Simulation summary

## Pd1 Pt3 Si2 in Pmc21, no. 26
r²SCAN results
ε2^inter(0.5 eV): 37
ε2^inter(0.75 eV): 22
ε2^inter(1 eV): 20
ε2^inter(1.25 eV): 31
ε2^inter(1.5 eV): 30
ε2^inter(2 eV): 25

## Ba1 Cu1 Sc1 Se3 in P21/m, no. 11
r2SCAN+rVV10 results
effective mass of electrons: 0.58 m₀